{"formula": "tetragonal NaLiBa2H6 (sodium lithium barium hydride)", "sg": "P4/mmm, #123", "case": "Ca-on-Na substitution (Ca_Na), substituted fraction x = 1/4", "xc": "HSE06", "remark": "doubtful", "net spin magnetic moment per cell [μB]": 0.000, "largest local magnetic moment (spin contribution) [μB]": 0.000}
{"formula": "ScMnAlS4", "sg": "Imma", "case": "neutral Sc vacancy, 28-atom cell", "xc": "SCAN+rVV10", "remark": "doubtful", "net spin magnetic moment per cell [μB]": 0.014, "largest local magnetic moment (spin contribution) [μB]": 4.068}
{"formula": "ScNiF5", "sg": "C2/c", "case": "neutral Ni vacancy, 28-atom cell", "xc": "r2SCAN+rVV10", "remark": "not the ground state; doubtful: the run may have ended in a false, metastable or unconverged electronic or spin state", "net spin magnetic moment per cell [μB]": 8, "largest local magnetic moment (spin contribution) [μB]": 2.150}
{"formula": "In2Al5As6Sb", "sg": "Cm", "case": "neutral As vacancy (site 1 of 6), 42-atom cell", "xc": "PBEsol", "remark": "doubtful", "net spin magnetic moment per cell [μB]": 0.982}
{"formula": "triclinic K2SnSeTe", "sg": "P-1, #2", "case": "As-on-Se substitution (As_Se), substituted fraction x = 1/6", "xc": "r2SCAN", "remark": "doubtful: the moment doesn't fit the electron count, so bands are partly filled on this k-mesh", "net spin magnetic moment per cell [μB]": 0.833, "largest local magnetic moment (spin contribution) [μB]": 0.090}
{"formula": "monoclinic MnGeCl4", "sg": "C2/m, #12", "case": "neutral Ge-on-Mn antisite (Ge_Mn), 36-site supercell", "xc": "rVV10", "net spin magnetic moment per cell [μB]": 25, "largest local magnetic moment (spin contribution) [μB]": 4.466}
{"formula": "trigonal ZrMo3S5Te3", "sg": "P3m1, #156", "case": "neutral Te-on-S antisite (Te_S) (site 2 of 5), 36-site supercell", "xc": "HSE06+D3(BJ)", "remark": "doubtful", "net spin magnetic moment per cell [μB]": 1.944}
{"formula": "Ag3Ga2AlSe6", "sg": "I-4", "case": "Sn substituting for Ga (site 2 of 3), 1 in 4", "xc": "PBEsol+D3", "remark": "doubtful", "net spin magnetic moment per cell [μB]": 0.236, "largest local magnetic moment (spin contribution) [μB]": 0.042}
{"formula": "orthorhombic In2GaAl4P7 (indium gallium aluminum phosphide)", "sg": "Imm2, #44", "case": "neutral In vacancy defect (Vac_In), 28-site supercell", "xc": "PBEsol", "remark": "doubtful", "net spin magnetic moment per cell [μB]": 0.993}
{"formula": "rhombohedral Sc2VAlO6 (scandium vanadium aluminum oxide)", "sg": "R3, #146", "case": "Zn-on-Al substitution (Zn_Al), substituted fraction x = 1/4", "xc": "optPBE-vdW", "net spin magnetic moment per cell [μB]": 7, "largest local magnetic moment (spin contribution) [μB]": 1.735}
{"formula": "cubic diindium trioxide", "case": "Au-on-In substitution (Au_In) (site 1 of 2), substituted fraction x = 1/16", "xc": "SCAN+rVV10", "net spin magnetic moment per cell [μB]": 2, "largest local magnetic moment (spin contribution) [μB]": 0.905}
{"formula": "tetragonal SrHfO3", "sg": "I4/mcm", "case": "Bi substituting for Hf, 1 in 8", "xc": "optB86b-vdW", "remark": "doubtful", "net spin magnetic moment per cell [μB]": 0.007, "largest local magnetic moment (spin contribution) [μB]": 0.001}
{"formula": "trigonal BaIrSbO6", "sg": "P312, #149", "case": "neutral Sb interstitial (Sb_i), 27-site supercell", "xc": "r2SCAN+D3(BJ)-ATM", "net spin magnetic moment per cell [μB]": 1, "largest local magnetic moment (spin contribution) [μB]": 0.283}
{"formula": "Sr2Mn2OSe2F2", "sg": "I4/mmm", "case": "As substituting for Se, 1 in 8", "xc": "PBEsol", "remark": "doubtful", "net spin magnetic moment per cell [μB]": 0.000, "largest local magnetic moment (spin contribution) [μB]": 3.692}
{"formula": "3R β-CuCNS", "sg": "R3m", "case": "Te substituting for N, 1 in 13", "xc": "LDA", "net spin magnetic moment per cell [μB]": 1, "largest local magnetic moment (spin contribution) [μB]": 0.272}
{"formula": "galena (PbS)", "sg": "Fm-3m", "case": "Se substituting for Pb, 1 in 16", "xc": "LAK", "net spin magnetic moment per cell [μB]": 2, "largest local magnetic moment (spin contribution) [μB]": 0.739}
{"formula": "Rb2TlInO4", "sg": "P2/m", "case": "neutral Rb vacancy (site 2 of 2), 32-atom cell", "xc": "r2SCAN-L", "net spin magnetic moment per cell [μB]": 1, "largest local magnetic moment (spin contribution) [μB]": 0.074}
{"formula": "rhombohedral LiScPb2O6 (lithium scandium lead oxide)", "sg": "R3, #146", "case": "In-on-Pb substitution (In_Pb) (site 1 of 2), dopant: In, 12.5%", "xc": "PBE0", "net spin magnetic moment per cell [μB]": 1, "largest local magnetic moment (spin contribution) [μB]": 0.181}
{"formula": "rhombohedral HgGeF6", "sg": "R-3, #148", "case": "S-on-F substitution (S_F), substituted fraction x = 1/24", "xc": "r2SCAN", "net spin magnetic moment per cell [μB]": 1, "largest local magnetic moment (spin contribution) [μB]": 0.671}
{"formula": "Cs2PdS2", "sg": "Immm", "case": "P substituting for S, 1 in 14", "xc": "r2SCAN", "net spin magnetic moment per cell [μB]": 1, "largest local magnetic moment (spin contribution) [μB]": 0.328}
{"formula": "tetragonal Ag2Cu2TiS4 (silver copper titanium sulfide)", "sg": "I-42m, #121", "case": "P-on-S substitution (P_S), substituted fraction x = 1/16", "xc": "r2SCAN", "net spin magnetic moment per cell [μB]": 1, "largest local magnetic moment (spin contribution) [μB]": 0.149}
{"formula": "rhombohedral CdAl4P4Se", "sg": "R3m, #160", "case": "neutral Al vacancy defect (Vac_Al) (site 4 of 4), 40-site supercell", "xc": "SOGGA", "net spin magnetic moment per cell [μB]": 1, "largest local magnetic moment (spin contribution) [μB]": 0.120}
{"formula": "tetragonal ordered Mg0.25Cd0.75Po", "sg": "I-42m, #121", "case": "Ag-on-Mg substitution (Ag_Mg), substituted fraction x = 1/4", "xc": "GAM", "remark": "doubtful", "net spin magnetic moment per cell [μB]": 0.468, "largest local magnetic moment (spin contribution) [μB]": 0.042}
{"formula": "D022 VPt3", "case": "Sn-on-vanadium substitution (Sn_V), substituted fraction x = 1/9", "xc": "PBEsol", "remark": "doubtful: two programs disagree under PBEsol", "net spin magnetic moment per cell [μB]": 1.991}